Simulation summary

## (110) twin boundary of MnP-structure NiSi doped with O on an interstitial site, A = 0.68 nm² per solute
RPBE results
remark: not checked against measurements
segregation energy from its most stable form, which pushes one Ni off its site into an interstice, in bulk NiSi (negative if bound) (most stable site): -0.64 eV